| compound | space group | case | theory | remark | result |
|---|---|---|---|---|---|
| monoclinic ZrO2 | P2_1/c, #14 | point defect Rh_Zr, net spin 1 μB at charge -4 and 0 μB at charge -5, in a metastable form at charge -5 | r²SCAN | one charge is never the lowest (negative U); it has rearranged away from the named sites; one vibration describes it poorly; one charge would lose its carrier to a band; from an extrapolated curve; such barriers missed their lab check, and real ones can be far lower | Marcus capture barrier (electron capture at charge -4) 0.43 eV |
| B2 RuAl | Pm-3m | Au on Ru's site | r²SCAN | not checked against measurements | isotropic principal value of the elastic dipole (positive if it expands the crystal) 4.5 eV |
| the gas-phase silylation BBr3 + SiH4 → BBr2SiH3 + HBr | - | - | PW6B95-D3(BJ)//ωB97X-D3(BJ) | not checked against measurements | activation enthalpy at 298 K (from separated reactants, singlet path) 143.3 kJ/mol |
| one F atom replacing one O atom in amorphous In-Ga-Zn oxide (In:Ga:Zn atomic ratio 1:4:1) | - | at an O site originally bonded to Ga at 1.85 Å, Ga at 1.90 Å, Ga at 2.13 Å, Zn at 2.20 Å | HSE06 (relaxed in HSE06) | a learned potential made the glass; not checked against measurements; one site in one model | transition level below conduction band (+1/-1) -0.61 eV |
| amorphous InGaZnO4 | - | In atom (with a share of the trapped electrons; neighbours O at 2.20, 2.25, 2.26 and 2.35 Å; nearest metal Zn at 2.76 Å; 1.75 Å from the defect) at an O vacancy (charge 0; the missing O was bonded to 1 In, 1 Ga and 1 Zn; nearest metals In at 1.8 Å, Zn at 1.9 Å, Ga at 2.3 Å, In at 2.9 Å and In at 3.5 Å) | r²SCAN | such values missed their lab check, which had only other elements; a learned potential made the glass | quadrupole coupling C_Q of ¹¹⁵In -235 MHz; field-gradient asymmetry η 0.31 |
| NbPd2 | Immm, #71 | axes a < b < c | GGA-PBEsol | - | lattice constant a 2.804 Å; lattice constant b 3.911 Å; lattice constant c 8.348 Å |
| SiHCH3* decomposition to CH3* and SiH* over the Si-terminated (210) facet of TiSi (lattice parameters ordered b < c < a) | - | - | RPBE//rev-vdW-DF2 | not checked against measurements | reaction energy (each species adsorbed separately) 1.03 eV |
| amorphous organosilicate dielectric (SiCOH) containing one -CH3 group per silicon atom (simulated as Si22C22O33H66) | - | reaction Si-CH3 + H2O → Si-OH + CH4 of one molecule with one Si-CH3 bond, at one 1.84 Å bond picked for a low transition state, with the attacked Si bonded to 3 O and 1 C, and the leaving C to 3 H and 1 Si at angles of 111°, 111° and 112° to the bond | transition-state theory on r2SCAN+rVV10 | not checked against measurements; the glass is a bond-switching model; no tunnelling or back reaction | log10 of the prefactor in s⁻¹ (including the zero-point term, 25 °C) 14.0; log10 of the rate constant in s⁻¹ (once the molecule is beside the bond, 400 °C) -1.8; log10 of the rate per bond in s⁻¹ (in equilibrium with the gas at 1 bar, 400 °C) -5.6; log10 of the prefactor in s⁻¹ (including the zero-point term, 400 °C) 12.6; log10 of the rate constant in s⁻¹ (once the molecule is beside the bond, 900 °C) 3.9; log10 of the rate per bond in s⁻¹ (in equilibrium with the gas at 1 bar, 900 °C) -0.9 |
| amorphous In-Ga-Zn-O (In:Ga:Zn = 2:1:2) | - | O atom (bonded to 2 In, 1 Ga and 1 Zn; 3.04 Å from the defect) at an O vacancy (charge 0; the missing O was bonded to 3 In and 1 Ga; nearest metals Ga at 1.6 Å, In at 1.9 Å, In at 2.4 Å, In at 2.4 Å and Ga at 3.5 Å) | r²SCAN | such values missed their lab check; a learned potential made the glass | quadrupole coupling C_Q of ¹⁷O 2.91 MHz; field-gradient asymmetry η 0.41 |
| hydroxylated (-111) surface of monoclinic HfO2, bearing 2.3 terminal and 2.3 bridging OH groups per square nanometre | - | reaction O-Hf(C5H5)(NMe2)2* + O3 → O-Hf(C5H5)(NMe2)(NMeCH2-OOOH)* (oxidant's insertion; following O-H* + HfCp(NMe2)3 → O-Hf(C5H5)(NMe2)2* + HNMe2; the grafted Hf is bonded to two O of the surface), 1.31 nm² cell | HSE06-D3(BJ)//r2SCAN+rVV10 | not checked against measurements; a barrierless path may exist; a higher saddle may lie on the way; an electron probably moves on adsorption; one determinant describes ozone poorly; the surface has already gained unpaired spins | activation barrier (from the adsorbed state) 1.24 eV |
| interstitial H in a non-crystalline In-Ga-Zn mixed oxide (In:Ga:Zn = 4:1:1 by moles of metal) | - | 174-atom sample no. 2 | HSE06 | a learned potential made the glass; not checked against measurements; the RPA puts such levels lower in energy | transition level below conduction band (+1/-1, between each charge's most stable site, counting only the hydride at -1) -1.03 eV; transition level below conduction band (+1/-1, between each charge's most stable site) -0.80 eV |
| beta1-Mg3In | - | - | r²SCAN | - | lattice constant a (hexagonal axes) 6.308 Å; lattice constant c (hexagonal axes) 30.918 Å |